Computed values

According to DFT (PBEsol), La3CuSnSe7 (P63) ((0001) biaxial strain, ε = +1.2%) (remark: without LO-TO splitting) has a maximum zone-center phonon frequency (no LO-TO splitting) of 258 cm⁻¹.